Computed values

defect wurtzite HC2N3, (110) face, 7.7 Å thick by LDA (remark: doubtful: it includes the strain energy of another functional's geometry) -> surface energy 0.66 J/m2